- Al(N(CH3)2)2* → Al(N(CH3)2)* + N(CH3)2* on the Al/Ir-terminated IrAl(110) surface: harmonic transition-state theory on rev-vdW-DF2 (remark: this method missed its lab check on barriers) log10 kf(200 °C) in s⁻¹ 3.8, log10 kf(300 °C) in s⁻¹ 5.6, log10 kf(400 °C) in s⁻¹ 6.9, log10 of the reverse rate constant in s⁻¹ at 300 °C, per site at unit coverages 8.9
- clean (001) surface of C54-type TiSi2, reaction [C2H3O2]* + Hf(NMe2)4 → NMe2* + [C2H3O2]Hf(NMe2)3* (Hf(NMe2)4 = tetrakis(dimethylamido)hafnium) at a full inhibitor layer of acetic acid (bound by AcOH → C2H3O2* + H*; 3.2 per nm²), less one molecule per cell,, 1.57 nm² periodic slab model: r2SCAN+rVV10 (remark: an unconfirmed saddle; the slab has a lower form) qB(reacting Si, TS) from Bader charge analysis -0.37 e, qB(reacting O, TS) from Bader charge analysis -1.26 e, qB(reacting Hf, TS) from Bader charge analysis 2.45 e, qB(reacting N, TS) from Bader charge analysis -1.22 e
- In-Ga-Zn oxide (amorphous, 10:1:1 metal atomic ratio), O atom (bonded to 2 In and 2 Ga; to 1 In and 2 Ga without the defect; 3.89 Å from the defect) at interstitial H (charge -1; as a hydroxyl; nearest metals In at 2.6 Å, Ga at 2.6 Å, Ga at 2.8 Å, In at 2.8 Å and In at 3.1 Å): LAK on r2SCAN geometries (remark: such values missed their lab check; a learned potential made the glass; it may ionize in a larger cell; metals trap two of the electrons, and in HSE06 such forms are almost never as stable as charge +1; includes a lasting rearrangement of the glass) electric quadrupole coupling constant C_Q of the O-17 nucleus 2.93 MHz
- beta-silicon nitride (P63/m, No. 176), In_Si center, 1E20 defects/cm3 of charge -3, In shifted off its lattice site (interstitial-like, adjacent vacancy), no phonon scattering by carriers, direction-averaged: HSE06 (partly with r2SCAN force constants) + T-matrix and Boltzmann transport (remark: the same calculation in r2SCAN missed its lab check on dopants that give free carriers; this method makes the pure crystal's conductivity far too high) phonon thermal conductivity at 300 K with the defect's mass mismatch but unchanged force constants 87.6 W/mK
- hydroxylated α-Al2O3(0001), with 15.3 bridging OH per nm², band of the symmetric Al-O stretch of O bonded to two Al and Hf (mixed with the Hf-O stretch of O bonded to two Al and Hf; skeletal bend at Al bonded to six O; one mode per cell) at the reacting site after the step O-H* + Hf(OMe)4 → O-Hf(OMe)3* + MeOH, 1.4 nm² cell: PBEsol (remark: such values missed their lab check in r2SCAN+rVV10; the product may have lower forms; less sure, as it couples to atoms that were held) harmonic normal-mode frequency 753 cm⁻¹
- SiO2(101) (α-cristobalite, single SiOH: 4.9 nm⁻²), C atom (in C7H15N2, which has no bond to the surface; bonded to N and 2 C; one of 2 alike) of reacted N,N'-dimethyl-2,4-pentanediimine (enamine) (turned into C7H15N2 (with H from the slab, with no bond to the surface)), coverage = 0.61/nm2: r2SCAN on r2SCAN+rVV10 geometries (remark: other products may be lower) ground-state Bader charge of C 0.45 e, atoms-in-molecules (AIM) charge on C with the core vacancy present and its charge counted -0.67 e, screening electrons gained by the adsorbate with the core hole (Bader count, which overstates charge transfer) 0.08
- gas-phase dissociative ionization e⁻ + PCl2(NHMe) → PCl(NHMe) + Cl⁺ + 2 e⁻: r2SCAN-D4//ωB97X-D3(BJ) (remark: not checked against measurements) thermochemical reaction threshold ΔE(0 K) 16.49 eV
- aluminum nitride (AlN), Ge_Al–O_N pair, charge 0, atom: O with 3 Al at 1.79 to 1.81 Å, part of the defect: PBEsol ΔSCF on r2SCAN geometries (remark: such values missed their lab check) O 1s core-level binding energy shift relative to substitutional O on the N site in charge state +1 -2.39 eV